Crystal; Space group; System; Theory; Electron affinity [eV]; experimental value
SnPb2Se2Te(100) surface; Imm2, No. 44; 8.7 Å slab; HSE; 3.66; -
ZnHg2Mg2Te5(010) surface; Cm, No. 8; 9.0 Å slab; r²SCAN; 3.74; -
romarchite (tin(II) oxide); -; nanosheet, N = 4 layers; r2SCAN+D3(BJ); 3.93; SnO (P4/nmm): electron affinity 3.8 eV (printed film about 4 nm thick, UPS)
Zn2CaSb2(11-20) surface; P-3m1, No. 164; 6.6 Å slab; DFT-LDA; 3.56; -
Al2PSb(010) surface; Cm, No. 8; 4.1 Å slab; HSE06@PBE; 3.46; -
PbSnSSe; R3m; (11-20) surface, 8.5 Å film; HSE06@PBE; 3.40; -
PtSnS4; C2/m, No. 12; nanosheet, layer count 1; r2SCAN+D3(BJ); 4.92; -
MgCdSSe; P3m1; (11-20) surface, 8.4 Å film; GGA-PBE; 3.93; -